Within PBE, Ba4As3 (space group I-43d, #220) ([001] axis strained uniaxially by -1.5%) is found to have a density of states within about 0.4 eV of the Fermi level of 0.648 states/eV per atom.
Within GFN1-xTB (tight binding), PbSi11 (space group Cm, #8) is found to have a density of states within about 0.4 eV of the Fermi level of 0.162 states/eV per atom, a shear modulus (Hill average) of 36.63 GPa, a Young's modulus (Hill average) of 93.91 GPa, a Poisson's ratio (Hill average) of 0.282, a longitudinal speed of sound in a polycrystal of 6.278 km/s and a transverse speed of sound in a polycrystal of 3.459 km/s.